Calculated properties

formula & space group & system & functional & remark & result & lab value \\
\hline
HfN & P6$_{3}$/mmc & - & vdW-DF-cx & doubtful: the k-mesh, or the interpolation on it, may be too coarse & mean Fermi velocity ⟨v$_{F}$⟩ 4.875 10⁵ m/s & - \\
CrNbN2 & P-6m2 & - & PBEsol & - & mean Fermi velocity ⟨v$_{F}$⟩ 2.389 10⁵ m/s; largest atomic spin magnetic moment 0.573 μB & - \\
SiNi3 & Pm-3m & on the lattice of PtNi3 & WC & - & mean Fermi velocity ⟨v$_{F}$⟩ 1.552 10⁵ m/s; largest atomic spin magnetic moment 0.000 μB & - \\
WC-type ZrTe & - & +1.5% (0001) biaxial strain, out-of-plane dimension fixed & r²SCAN+SOC & - & mean Fermi velocity ⟨v$_{F}$⟩ 2.926 10⁵ m/s & - \\
Mn$_{2}$CO & P$\bar{6}$m2 & - & WC & - & mean Fermi velocity ⟨v$_{F}$⟩ 2.233 10⁵ m/s; largest atomic spin magnetic moment 2.929 μB & - \\
TiS$_{2}$ & P$\bar{3}$m1 & - & LDA & - & mean Fermi velocity ⟨v$_{F}$⟩ 3.890 10⁵ m/s & - \\
AuIn & Cmmm & - & PBE & doubtful & mean Fermi velocity ⟨v$_{F}$⟩ 9.896 10⁵ m/s & - \\
EuO & Fm-3m & -0.5% uniaxial strain along [111] & LDA & - & mean Fermi velocity ⟨v$_{F}$⟩ 1.390 10⁵ m/s; largest atomic spin magnetic moment 6.664 μB & unstrained EuO (rock salt, Fm-3m): ordered moment 6.9 μB (for Eu) \\
MnFePtNi & P4mm & - & r²SCAN & - & mean Fermi velocity ⟨v$_{F}$⟩ 3.864 10⁵ m/s; DOS spin polarization near E$_{F}$ -56.46 %; largest atomic spin magnetic moment 3.898 μB & - \\
ScBN2 & P4/mmm & - & WC & - & mean Fermi velocity ⟨v$_{F}$⟩ 4.552 10⁵ m/s & - \\
L21 MnFe$_{2}$Al & - & under uniaxial strain of +1.6% in the [110] direction & PBEsol & not the ground state & mean Fermi velocity ⟨v$_{F}$⟩ 1.199 10⁵ m/s; largest atomic spin magnetic moment 2.219 μB; elastic strain energy 3.117 meV atom⁻¹; σ$_{uniaxial}$ (tensile > 0) 5.684 GPa & - \\
simple cubic Bi & - & - & SCAN & doubtful & mean Fermi velocity ⟨v$_{F}$⟩ 17.75 10⁵ m/s & - \\